Computed values

scalar-relativistic r²SCAN gives an isolated pair of neutral Ti and Se atoms (lowest electronic state found, classical scattering by the repulsive part of the potential, Ti striking Se at rest, by laboratory energy) (remark: not checked against measurements) a nuclear stopping cross-section S$_n$(E) at E = 161 eV of 294 eV Å², a nuclear stopping cross-section S$_n$(E) at E = 482 eV of 535 eV Å², a nuclear stopping cross-section S$_n$(E) at E = 1606 eV of 887 eV Å² and a nuclear stopping cross-section S$_n$(E) at E = 4818 eV of 1330 eV Å².
scalar-relativistic r²SCAN predicts that the Ne–Br pair (neutral atoms, isolated) (lowest state found, repulsive part of V(R), classical collision of moving Br with stationary Ne, lab-frame projectile energy) (remark: not checked against measurements) has a nuclear stopping cross-section S$_n$(E) at E = 496 eV of 455 eV Å², a nuclear stopping cross-section S$_n$(E) at E = 1488 eV of 813 eV Å², a nuclear stopping cross-section S$_n$(E) at E = 4960 eV of 1320 eV Å² and a nuclear stopping cross-section S$_n$(E) at E = 14879 eV of 1790 eV Å².
scalar-relativistic r²SCAN gives an isolated pair of neutral S and W atoms (lowest electronic state found, classical scattering by the repulsive part of the potential, W striking S at rest, by laboratory energy) (remark: not checked against measurements) a nuclear stopping cross-section S$_n$(E) at E = 673 eV of 687 eV Å², a nuclear stopping cross-section S$_n$(E) at E = 2020 eV of 1280 eV Å², a nuclear stopping cross-section S$_n$(E) at E = 6734 eV of 2270 eV Å² and a nuclear stopping cross-section S$_n$(E) at E = 20203 eV of 3490 eV Å².
scalar-relativistic r²SCAN gives the Rb–Ru pair (neutral atoms, isolated) (lowest state found, repulsive part of V(R), classical collision of moving Ru with stationary Rb, lab-frame projectile energy) (remark: not checked against measurements) a nuclear stopping cross-section S$_n$(E) at E = 218 eV of 506 eV Å², a nuclear stopping cross-section S$_n$(E) at E = 655 eV of 981 eV Å², a nuclear stopping cross-section S$_n$(E) at E = 2183 eV of 1820 eV Å² and a nuclear stopping cross-section S$_n$(E) at E = 6548 eV of 2840 eV Å².